Computed values

[HSE06] Zr on W's site beside a vacancy of S in free-standing monolayer 2H-WS2 (remark: such sites, shapes and spins missed their lab check): distance from the Zr atom to its nearest neighbour, S (charge +1) = 2.48 Å, Bader charge of the Zr atom (charge +1) = 1.85 e, distance from the Zr atom to its nearest neighbour, S (charge 0) = 2.47 Å, Bader charge of the Zr atom (charge 0) = 1.83 e, net spin moment (charge -1) = 1 μB, distance from the Zr atom to its nearest neighbour, S (charge -1) = 2.49 Å